DFT results

## Na2TlUCl6 (R3)
r2SCAN+U results
mean Bader effective charge Q$_{B}$ of Na: 0.89 e
mean Bader effective charge Q$_{B}$ of Tl: 0.77 e
mean Bader effective charge Q$_{B}$ of U: 2.14 e
mean Bader effective charge Q$_{B}$ of Cl: -0.78 e

## monoclinic Cu$_{2}$V$_{2}$O$_{7}$ (C2/m, monoclinic)
r2SCAN+U results
mean Bader effective charge Q$_{B}$ of Cu: 1.31 e
mean Bader effective charge Q$_{B}$ of V: 2.32 e
mean Bader effective charge Q$_{B}$ of O: -1.04 e

## monoclinic CuScS$_{2}$ (C2/m, monoclinic)
r²SCAN results
mean Bader effective charge Q$_{B}$ of Cu: 0.52 e
mean Bader effective charge Q$_{B}$ of Sc: 1.84 e
mean Bader effective charge Q$_{B}$ of S: -1.18 e

## Sr2Ca6Mn8O23 (Pmm2)
r2SCAN+U results
mean Bader effective charge Q$_{B}$ of Sr: 1.60 e
mean Bader effective charge Q$_{B}$ of Ca: 1.62 e
mean Bader effective charge Q$_{B}$ of Mn: 1.94 e
mean Bader effective charge Q$_{B}$ of O: -1.24 e

## monoclinic Ba$_{2}$Pd$_{6}$AuGe (C2/m, monoclinic)
r²SCAN results
mean Bader effective charge Q$_{B}$ of Ba: 1.33 e
mean Bader effective charge Q$_{B}$ of Pd: -0.40 e
mean Bader effective charge Q$_{B}$ of Au: -0.57 e
mean Bader effective charge Q$_{B}$ of Ge: 0.31 e

## monoclinic LiBaCoF$_{6}$ (P2$_{1}$/c, monoclinic)
r2SCAN+U results
mean Bader effective charge Q$_{B}$ of Li: 0.92 e
mean Bader effective charge Q$_{B}$ of Ba: 1.76 e
mean Bader effective charge Q$_{B}$ of Co: 1.98 e
mean Bader effective charge Q$_{B}$ of F: -0.78 e

## triclinic Y$_{7}$Ta$_{3}$O$_{18}$ (P-1, triclinic)
r²SCAN results
mean Bader effective charge Q$_{B}$ of Y: 2.26 e
mean Bader effective charge Q$_{B}$ of Ta: 3.04 e
mean Bader effective charge Q$_{B}$ of O: -1.38 e

## triclinic RbBrCl$_{3}$ (P1, triclinic)
r2SCAN+rVV10 results
mean Bader effective charge Q$_{B}$ of Rb: 0.88 e
mean Bader effective charge Q$_{B}$ of Br: 0.13 e
mean Bader effective charge Q$_{B}$ of Cl: -0.34 e

## rhombohedral Nb$_{3}$Mo$_{4}$ (R-3, rhombohedral)
r²SCAN results
mean Bader effective charge Q$_{B}$ of Nb: 0.59 e
mean Bader effective charge Q$_{B}$ of Mo: -0.45 e

## monoclinic Sr$_{2}$LaPaBi$_{4}$ (P2/m, monoclinic)
r2SCAN+rVV10 results
mean Bader effective charge Q$_{B}$ of Sr: 1.40 e
mean Bader effective charge Q$_{B}$ of La: 1.55 e
mean Bader effective charge Q$_{B}$ of Pa: 1.66 e
mean Bader effective charge Q$_{B}$ of Bi: -1.50 e

## Ti6GaSb (Amm2)
r²SCAN results
mean Bader effective charge Q$_{B}$ of Ti: 0.57 e
mean Bader effective charge Q$_{B}$ of Ga: -1.57 e
mean Bader effective charge Q$_{B}$ of Sb: -1.85 e

## orthorhombic PtAsS (Pca2$_{1}$, orthorhombic)
r²SCAN results
mean Bader effective charge Q$_{B}$ of Pt: -0.03 e
mean Bader effective charge Q$_{B}$ of As: 0.50 e
mean Bader effective charge Q$_{B}$ of S: -0.46 e